DFT results

ωB97M-V//r2SCAN+rVV10 predicts that the reaction O-[C4H12NSi]* + Ru(EtCp)2 → O-Ru(EtCp)* + [C4H12NSi]EtCp* (Ru(EtCp)2 = bis(ethylcyclopentadienyl)ruthenium) at a full inhibitor layer of bis(dimethylamino)dimethylsilane (bound by SiMe2(NMe2)2 + H* → SiC4H12N* + C2H7N; 2.3 per nm²), less one molecule per cell, on hydroxylated monoclinic ZrO2 (-111) surface with a bridging OH density of 4.5 nm⁻² (supercell area of 1.33 nm²) (remark: not checked against measurements; from a constrained structure, not a true saddle) has an E_TS relative to the separated reactants of 6.07 eV and a transition-state energy relative to the adsorbed state of 7.41 eV. ωB97M-V//r2SCAN+rVV10 gives the reaction O-H* + Ru(C6H6)(chd) → O-Ru(C6H6)(chd·H)* (Ru(C6H6)(chd) = (benzene)(1,3-cyclohexadiene)ruthenium) at a full inhibitor layer of bis(dimethylamino)dimethylsilane (bound by SiMe2(NMe2)2 + H* → SiC4H12N* + C2H7N; 2.1 per nm²) on amorphous SiO2 with 4.1 OH/nm² (supercell area of 1.45 nm²) (remark: not checked against measurements; one patch of a glass that a learned potential made; the slab has a lower form) an E_TS relative to the separated reactants of 1.35 eV, a transition-state energy relative to the adsorbed state of 2.29 eV, a transition-state energy difference between the inhibited and uninhibited surfaces (inhibited − uninhibited, each at its best site) of 1.67 eV and an energy change of reaction from isolated reactants to adsorbed products of 0.40 eV.